{"compound": "IrNiSi", "space_group": "Amm2", "method": "PBEsol", "enthalpy of formation [eV atom⁻¹]": -0.5}
{"compound": "Pb2Cd2SnTe5", "space_group": "R3m", "method": "HSEsol", "remark": "doubtful: the gap is so narrow that the bands may be crossed or inverted", "computed direct gap Eg,dir [eV]": 0.909}